{"compound": "C18H26N2O20Yb2", "space_group": "P-1", "method": "r2SCAN+rVV10 shifted to the HSE06 gap", "refractive index at long wavelengths": 1.57, "electronic permittivity": 2.46, "refractive index at 589 nm": 1.58, "birefringence at long wavelengths": 0.168, "birefringence at 589 nm": 0.177, "Abbe number": 61}
{"compound": "ZnTl₂GeSe₄", "space_group": "I-42m, No. 121", "method": "r2SCAN+rVV10 shifted to the HSE06 gap", "refractive index at long wavelengths": 2.98, "electronic permittivity": 8.86, "refractive index at 589 nm": 3.57, "birefringence at long wavelengths": 0.158, "birefringence at 589 nm": 0.017, "onset of direct absorption at 1 per μm [eV]": 2.02}
{"compound": "Cs2Mn3Cl8", "space_group": "C2/m", "method": "r2SCAN+U+rVV10 shifted to the HSE06 gap", "refractive index at long wavelengths": 1.68, "electronic permittivity": 2.83, "refractive index at 589 nm": 1.71, "birefringence at long wavelengths": 0.007, "birefringence at 589 nm": 0.008, "Abbe number": 42}
{"compound": "RhCuTl₂F₆", "space_group": "Fm-3m, No. 225", "method": "r2SCAN shifted to the HSE06 gap", "refractive index at long wavelengths": 2.63, "electronic permittivity": 6.93, "refractive index at 589 nm": 4.96, "onset of direct absorption at 1 per μm [eV]": 1.74, "calculated onset above band gap [eV]": 0.30, "onset of direct absorption at 10 per μm [eV]": 1.83}
{"compound": "Pt₂BaSe₃", "space_group": "P4₁2₁2, No. 92", "method": "r2SCAN+rVV10 shifted to the HSE06 gap", "refractive index at long wavelengths": 2.85, "electronic permittivity": 8.13, "refractive index at 589 nm": 3.29, "birefringence at long wavelengths": 0.341, "birefringence at 589 nm": 0.678, "onset of direct absorption at 1 per μm [eV]": 2.23}
{"compound": "LaSbS₃", "space_group": "P2₁/c, No. 14", "method": "r2SCAN+rVV10 shifted to the HSE06 gap", "refractive index at long wavelengths": 2.68, "electronic permittivity": 7.16, "refractive index at 589 nm": 2.91, "birefringence at long wavelengths": 0.076, "birefringence at 589 nm": 0.092, "onset of direct absorption at 1 per μm [eV]": 2.77}
{"compound": "lithium cesium chromate", "space_group": "P2₁/c, No. 14", "method": "r2SCAN shifted to the HSE06 gap", "refractive index at long wavelengths": 1.83, "electronic permittivity": 3.36, "refractive index at 589 nm": 1.89, "birefringence at long wavelengths": 0.014, "birefringence at 589 nm": 0.017, "Abbe number": 20}
{"compound": "C11H9F2NO3", "space_group": "P21", "method": "r2SCAN+rVV10 shifted to the HSE06 gap", "refractive index at long wavelengths": 1.67, "electronic permittivity": 2.78, "refractive index at 589 nm": 1.70, "birefringence at long wavelengths": 0.112, "birefringence at 589 nm": 0.125, "Abbe number": 34}